r2SCAN molecular dynamics predicts that the recoil ejection of HfBr from the surface of initially bare monoclinic HfO2(-111), then modified (O replaced by 2 Br: 3.1 per nm²) (kick along the outward normal to the group HfBr as a whole with ligands that it shared with its neighbours, which has 4 Hf-O, 1 Hf-Br and 1 Br-Hf bonds to the surface and whose Hf lies 2.50 Å below the highest atom, 1.31 nm² cell at 0 K, one trajectory after a recoil of 27.44 eV, the departing fragment being the kicked atoms with any ligands that hung on them, less any that have broken away) has a force pulling the departing fragment back at t = 13.03 fs of 6.17 eV/Å, a force pulling the departing fragment back at t = 23.35 fs of 6.51 eV/Å, a force pulling the departing fragment back at t = 36.22 fs of 5.93 eV/Å, a force pulling the departing fragment back at t = 49.63 fs of 6.15 eV/Å, a force pulling the departing fragment back at t = 65.52 fs of 6.20 eV/Å and a force pulling the departing fragment back at t = 81.68 fs of 4.44 eV/Å. r2SCAN molecular dynamics gives the recoil ejection of ZrF from the surface of m-ZrO2(-111) surface, modified from bare by replacing O with 2 F (0.8 nm⁻²) (Zr at z_top − 1.15 Å (z_top = highest atom), ZrF kicked as one unit along the outward normal with its shared ligands, bonded to the surface via 5 Zr-O, 1 Zr-F and 1 F-Zr, A = 1.33 nm², T = 0 K, 21.11 eV recoil, single trajectory, fragment = kicked atoms + ligands that went with them − any that came off) (remark: may be off, as the trajectory didn't conserve energy well) a force pulling the departing fragment back at t = 105.12 fs of 0.91 eV/Å, a force pulling the departing fragment back at t = 148.75 fs of 2.45 eV/Å, a force pulling the departing fragment back at t = 211.45 fs of -0.77 eV/Å and a force pulling the departing fragment back at t = 289.43 fs of 5.42 eV/Å.